Calculated properties

crystal  symmetry  system  method  result
ordered Ga₀.₂Al₀.₈N  R3m, No. 160  at 2 GPa  DFT (r2SCAN)  unit-cell edge length a 3.098 angstrom; c-axis lattice parameter 37.95 angstrom; volumetric mass density 3.912 g/cc; average nearest-neighbor distance 1.887 angstrom; shortest Ga–neighbor distance in the first coordination shell 1.919 angstrom; first-shell Ga bond distance (max.) 1.953 angstrom
NiV₄  C2/m, No. 12  +3% (001) biaxial strain  DFT (r2SCAN)  unit-cell edge length a 12.35 angstrom; length of lattice vector b 4.410 angstrom; c-axis lattice parameter 2.404 angstrom; volumetric mass density 6.714 g/cc; average nearest-neighbor distance 2.404 angstrom; shortest Ni–neighbor distance in the first coordination shell 2.404 angstrom
Zn₅Cd₂O₇  R3m, No. 160  -  DFT (r2SCAN)  unit-cell edge length a 3.292 angstrom; c-axis lattice parameter 57.89 angstrom; volumetric mass density 6.085 g/cc; average nearest-neighbor distance 2.000 angstrom
ordered CdS₀.₂Te₀.₈  R3m, No. 160  -  hybrid DFT (HSE06)  unit-cell edge length a 4.545 angstrom; c-axis lattice parameter 55.75 angstrom; volumetric mass density 5.516 g/cc; average nearest-neighbor distance 2.750 angstrom
ScSb₃Se₄Te₂  Pm, No. 6  -  r2SCAN+D3(BJ)  unit-cell edge length a 7.110 angstrom; length of lattice vector b 4.061 angstrom; c-axis lattice parameter 10.09 angstrom; volumetric mass density 5.765 g/cc; average nearest-neighbor distance 2.785 angstrom; cell angle beta (conventional cell) 103.9 degrees
InCoSi  P2₁/m, No. 11  +3% (010) biaxial strain  DFT (r2SCAN)  unit-cell edge length a 4.765 angstrom; length of lattice vector b 3.839 angstrom; c-axis lattice parameter 5.447 angstrom; volumetric mass density 7.057 g/cc; average nearest-neighbor distance 2.419 angstrom; shortest Si–neighbor distance in the first coordination shell 2.273 angstrom
AlScF₆  Fm3̄m, No. 225  -  hybrid DFT (HSE06)  unit-cell edge length a 7.635 angstrom; volumetric mass density 2.775 g/cc; average nearest-neighbor distance 1.831 angstrom
HfS  I41md  -1% biaxial strain in the (001) plane  DFT (r2SCAN)  unit-cell edge length a 3.364 angstrom; c-axis lattice parameter 11.94 angstrom; volumetric mass density 10.35 g/cc; average nearest-neighbor distance 2.582 angstrom; shortest Hf–neighbor distance in the first coordination shell 2.582 angstrom; first-shell Hf bond distance (max.) 2.599 angstrom